formula & system & method & remark & ΔE$_B$(Si 2p) relative to the perfect crystal (initial state, mean of 3 atoms 2.4 Å from the defect centre) [eV] & ΔE$_B$(Si 2p) relative to the perfect crystal (initial state, mean of 3 atoms 2.5 Å from the defect centre) [eV] & defect-induced change in the 2p binding energy of one silicon atom 2.7 Å from the center of the defect (initial-state model, relative to the perfect crystal) [eV] & ΔE$_B$(Si 2p) relative to the perfect crystal (initial state, mean of 3 atoms 3.0 Å from the defect centre) [eV] & ΔE$_B$(Si 2p) relative to the perfect crystal (initial state, mean of 3 atoms 4.1 Å from the defect centre) [eV] & defect-induced change in the 2p binding energy of one silicon atom 4.3 Å from the center of the defect (initial-state model, relative to the perfect crystal) [eV] \\
\hline
silicon (Si) & interstitial Rh, defect charge of -1 & r²SCAN & such values missed their lab check; one k-point can split like atoms by about 0.3 eV; the frozen core may make Si's shifts 10 to 20% too large & -0.37 & -0.33 & -0.22 & -0.29 & -0.29 & -0.26 \\